Within r²SCAN+rVV10, the CHF3 adsorption complex on OH-covered amorphous SiO2, with 4.1 OH groups/nm² (coverage 0.69 per nm², intact) (remark: one small patch, and a learned potential made the glass; the surface is metastable, as it has a lower form) is found to have a shortest nonbonded H···O distance between adsorbate H and surface O of 2.52 Å, a largest-magnitude change in C-F bond length on adsorption (signed) of 0.008 Å and a largest-magnitude change in C-H bond length on adsorption (signed) of 0.000 Å. Within r²SCAN+rVV10, CrCp2 adsorbed on hydroxylated α-Al2O3(0001), with 15.3 bridging OH per nm² (coverage 0.73 per nm², intact) is found to have a shortest nonbonded H···O distance between adsorbate H and surface O of 2.27 Å and a largest-magnitude change in Cr-C bond length on adsorption (signed) of 0.029 Å.